Simulation summary

sodium at the coincidence-lattice interface of copper (111) with the (0001) face of β-phase Si3N4, 1 solute per 0.50 nm², 9:1 surface unit cell match, twist angle 0°, Si3N4 strain -0.3% and -0.3% | DFT (r2SCAN) (remark: not checked against measurements; an idealized interface, with no sites tried inside the Si3N4; may not be fully relaxed; the conductor would break within itself first; the fracture surfaces are metastable) | free-surface segregation energy from a substitutional site in bulk Cu (negative if bound) (solute on the Cu fracture surface) -2.96 eV
reaction Ru(chd)(CO)3* + O* → Ru(chd)(CO)2* + CO2* on Ru(10-15), chd: 1,3-cyclohexadiene | RPBE//rev-vdW-DF2 (remark: the barrier may be far too high, as the path may not begin at the reactant's lowest pose; only an estimate, as no saddle converged) | activation barrier from the separately adsorbed reactants 1.56 eV
ordered Hf0.5Zr0.5O2 (Pc, #7), Ga–N complex (GaHf–NO), polar orthorhombic phase, Hf and Zr in alternate (001) planes, charge -1, spin 1/2, on the O site with 2 Hf and 1 Zr at a mean 2.11 Å, about C1 symmetry, nucleus: Zr with 6 O at 2.02 to 2.31 Å and 1 N at 2.25 Å, 2.25 Å from the atom with the most spin | hybrid DFT (HSE06) (remark: this charge is never the stable one) | quadrupole coupling eQVzz/h of ⁹¹Zr 24.1 MHz | field-gradient asymmetry η 0.63 | net spin on the atom (in its Voronoi cell) -0.006 electrons | net s spin on the atom (in its PAW sphere) -0.003 electrons | net d spin on the atom (in its PAW sphere) -0.007 electrons | net f spin on the atom (in its PAW sphere) 0.001 electrons
CH3CCH(a) → CH2CCH(a) + H(a) on the Al-terminated (10-11) face of Ni2Al3 | r2SCAN+rVV10//rev-vdW-DF2 (remark: the same calculation in rev-vdW-DF2 missed its lab check) | activation barrier from the adsorbed reactant 1.10 eV | energy of the transition state relative to the gas-phase reactant -1.70 eV
α-quartz SiO2(10-10) with 7.6 vicinal silanols per nm², band of the O-H stretch of weakly hydrogen-bonded OH bonded to Si (one mode per cell) at the reacting site before the step O-H* + SiMe3(NMe2) → O-SiMe3* + HNMe2, 1.3 nm² cell | rev-vdW-DF2 (remark: not checked against measurements) | infrared intensity (per cell, field normal to the surface) 7.8 km/mol
theta-Al2O3 (C2/m, #12), Hf–Si complex (HfAl–SiAl), charge +1, spin 1/2, on the Al site with 4 O at a mean 1.77 Å and the Al site with 6 O at a mean 1.93 Å, about Cs symmetry, nucleus: Si with 4 O at 1.63 to 1.66 Å, part of the defect, 3.23 Å from the atom with the most spin | r2SCAN on HSE06 geometries (remark: this charge is never the stable one; the isotropic part lacks core polarization) | isotropic ²⁹Si hyperfine coupling a -7.12 MHz | axial ²⁹Si hyperfine coupling b (A∥ = a + 2b) -0.31 MHz
F-covered Si0.5Ge0.5(100) surface (2×1, 1 F on each dimer atom), etch step (*Ge)(*Si)GeF2 + HF(g) → (*Ge)GeF3 + *SiH (HF breaking the Ge-Si back bond; once the site has reacted with 1 F2), at the Ge (initially F 1.72/1.78 Å, Si 2.40 Å, Ge 2.43 Å) where the 2.40 Å bond breaks, 1.22 nm² cell area | r2SCAN+rVV10 (remark: this method missed its lab check on barriers; one random arrangement of the alloy) | activation barrier (from the adsorbed state) 1.93 eV | transition-state energy (relative to the separated reactants) 1.36 eV | reverse barrier 1.62 eV
beta-Ga2O3, vacancy–H complex (Vac_Ga–H_i), Ga sublattice position coordinated by 4 O atoms, mean separation 1.84 Å, total spin magnetization 2 μB (charge state 0), 1 μB (charge state -1), metastable state of the 0 defect | HISS (remark: one charge is never the lowest (negative U); the spin is unsure; such values missed their lab check) | vertical emission energy if radiative (electron capture at charge 0) 2.19 eV | vertical photoionization energy (electron release from charge -1) 5.16 eV
(10-10) surface of AlN with one NH2 group bonded to each outermost aluminum and one hydrogen atom to each outermost nitrogen, band of the N-H stretch of hydrogen-bonded NH2 bonded to Al (one mode per cell) at the reacting site before the step N-H* + N-Hf(NH2)3* → (N)2Hf(NH2)2* + NH3 (earlier: HfCl4 binds at N-H and loses Cl as HCl, then NH3 replaces the grafted group's Cl with NH2, releasing HCl (three times)), in-plane cell area of 0.9 nm² | r2SCAN+rVV10 | mean length of the stretching bonds 1.020 Å | Cartesian force constant between the bond's two atoms (along the bond) 38.3 eV/Å² | hydrogen-bond length from H to N 2.16 Å
individual Zr adatom at the Ir(111) B-step with triangular microfacets | transition-state theory on r2SCAN+rVV10 (remark: this method missed its lab check on barriers) | rate per path of hopping along the step's foot (25 °C) 420 s⁻¹ | rate per path of hopping along the step's foot (100 °C) 37000 s⁻¹ | rate per path of hopping along the step's foot (250 °C) 5.9e+06 s⁻¹ | rate per path of hopping along the step's foot (400 °C) 9.9e+07 s⁻¹
a-InGaZnO (In:Ga:Zn = 3:1:2), O atom (bonded to 1 In and 2 Ga; 3.21 Å from the defect) at interstitial H (charge +1; as a hydroxyl; nearest metals Zn at 2.3 Å, Zn at 2.5 Å, Zn at 2.8 Å, Ga at 3.1 Å and Zn at 3.1 Å) | LAK on r2SCAN geometries (remark: such values missed their lab check; a learned potential made the glass) | quadrupole coupling C_Q of ¹⁷O 5.36 MHz
reaction HfCpNCl* → HfCpCl* + N* on Hf/N-terminated HfN(100) | harmonic transition-state theory on optB88-vdW//rev-vdW-DF2 (remark: the same calculation in rev-vdW-DF2 missed its lab check on barriers) | log10 of the forward rate constant in s⁻¹ (200 °C) -14.5 | log10 of the forward rate constant in s⁻¹ (300 °C) -9.8 | log10 of the forward rate constant in s⁻¹ (400 °C) -6.4 | log10 of the backward rate constant in s⁻¹ (300 °C, per site at unit coverages) 8.3
HfO2(-111) (monoclinic, clean surface), one impact of a neutral 5 eV H atom, normal incidence, impact parameters 0.80 Å to O (1.2 Å deep) and 1.59 Å to Hf (1.2 Å deep), slab at 0 K, depth measured from the topmost host atom, positive inward | r2SCAN molecular dynamics (remark: the total energy wasn't well conserved; one trajectory, not a mean) | kinetic energy of the slab (at 0.3 fs) 0.00 eV | kinetic energy of the slab (at 2.3 fs) 0.00 eV | kinetic energy of the slab (at 4.3 fs) 0.00 eV | kinetic energy of the slab (at 6.3 fs) 0.00 eV | kinetic energy of the slab (at 8.5 fs) 0.01 eV | kinetic energy of the slab (at 11.7 fs) 0.20 eV
fluorite PtAl2(110) with a flat, clean surface, surface cell area 148 Å² | PBEsol with spin–orbit coupling + Boltzmann transport (remark: the same calculation in r2SCAN missed its lab check on pure metals) | diffuseness 1 - p of electron scattering (share of drift momentum lost, 0 if specular) 0.342 | added resistivity times thickness per surface of a thick film (averaged over current directions) 5.29 μΩ cm nm | added resistivity times thickness per surface of a thick film (current along [1-10]) 3.96 μΩ cm nm | added resistivity times thickness per surface of a thick film (current along [001]) 6.62 μΩ cm nm | diffuseness 1 - p of electron scattering (share of drift momentum lost, 0 if specular) (before relaxation) 0.280 | added resistivity times thickness per surface of a thick film (if it were fully diffuse) 15.44 μΩ cm nm
reaction Co(acac)3* → Co(acac)2* + acac* on Si-terminated CoSi2(111) precovered with 5.4 Cl per nm², 1.49 nm² cell, acac: acetylacetonate | harmonic transition-state theory on RPBE//rev-vdW-DF2 (remark: the barrier may be far too high, as the path may not begin at the reactant's lowest pose; a lower path may have been missed; DFT didn't follow the whole path; may be too fast, as any rise to the separated fragments isn't counted) | log10 of the reaction probability per collision from the gas (300 °C, if the layer doesn't block it) -29.1
non-crystalline Ga-Zn oxide of metal composition Ga:Zn = 1:2, O atom (bonded to 1 Ga and 2 Zn at 1.79 to 1.96 Å) (the lower in coupling of 2 such), quenched structure 6, no defects | DFT (r2SCAN) (remark: such values missed their lab check; a learned potential made the glass) | quadrupole coupling C_Q of ¹⁷O 4.87 MHz | field-gradient asymmetry η 0.43